Calculated properties

r²SCAN+rVV10 run on Au2CuGeP2 (No. 65) finished: magnetic moment = 0.0 Bohr magnetons per atom